Crystal	Symmetry	Case	Method	Remark	κ_L at 200 K [W m⁻¹ K⁻¹]	κ_L at 400 K [W m⁻¹ K⁻¹]	κ_L at 600 K [W m⁻¹ K⁻¹]
zinc-blende indium monoarsenide	F-43m, no. 216	W substitutional on In (WIn), charge +1, 2 unpaired electrons, no free-carrier scattering, 1e20 defects/cm³	PBEsol (partly with r²SCAN force constants) + T-matrix and Boltzmann transport	the same calculation in r2SCAN missed its lab check on dopants that give free carriers; the defect's scattering is probably a little low; leaves out scattering by the defect's spin or reorientation; the host's gap nearly or wholly closes in this functional	20.6	10.6	6.89